First-principles data

Crystal & Case & Functional & Remark & Desorption energy of the etching product [eV] \\
\hline
fluorinated monoclinic HfO2(-111), with 18.3 F per nm² & reaction HfCl4* → Hf vacancy + HfCl4(g) at a top Hf atom (originally bonded to 6 F; already out on the surface, 6.3 Å from its lattice site), in a rebuilt form of the surface, 1.31 nm² cell & ωB97M-V//r2SCAN+rVV10 & not checked against measurements; a state may be metastable; includes a rearrangement of the surface; the surface has many rebuilt forms, and lower ones may exist; the surface is metastable, as it has a lower form & 2.16 \\
(10-14) MnCl$_{2}$ surface & reaction Mn(CH3CN)2* + 2 Cl* → Mn vacancy + MnCl2(CH3CN)2(g) at a top Mn atom (originally bonded to 5 Cl), A = 1.58 nm² per surface cell & rev-vdW-DF2//r2SCAN+rVV10 & not checked against measurements; a state may be metastable & 2.16 \\